- ordered Ga0.5Al0.5As0.5Sb0.5 in R3m, no. 160, (11-20) surface, 4.2 Å film: DFT (PBE) specific surface energy 0.42 J m-2